rev-vdW-DF2 gives Al(N(CH3)2)(CH3)2 adsorbed on Mo(110) (remark: some starts fell apart, so it may be short-lived) a change in zero-point vibrational energy (ZPVE) upon adsorption of -0.02 eV, a net Bader charge of the adsorbate of -0.24 e, a work function shift on adsorption at 1 adsorbate per 1.12 nm² of -0.69 eV and a wavenumber of the stiffest harmonic adsorbate mode of 3017 cm-1.